DFT-r2SCAN run on Na3LiCu2S3 (space group P4/nmm) finished: formation energy = -0.97 eV per atom
DFT-r2SCAN run on Au2InGa2 (space group P63/mmc) finished: formation energy = -0.27 eV per atom
DFT-r2SCAN run on cubic ScF3 finished: formation energy = -4.25 eV per atom [experiment: formation enthalpy = -389.4 kcal/mol, or -4.222 eV/atom (298 K)]
DFT-r2SCAN run on Th2CoNi (space group Amm2) finished: formation energy = -0.28 eV per atom
DFT-r2SCAN run on MnRhSn4 (space group I422) finished: formation energy = -0.16 eV per atom
r2SCAN+U+rVV10 run on CrCl2 (space group C2/m) finished: formation energy = -1.35 eV per atom [experiment: CrCl2 (orthorhombic, Pnnm): formation enthalpy = -94.5 kcal/mol (298 K)]
DFT-r2SCAN run on FeTaO4 (space group C2/m) finished: formation energy = -2.50 eV per atom
DFT-PBE run on Be6O3N2 (space group R3m) finished: formation energy = -1.93 eV per atom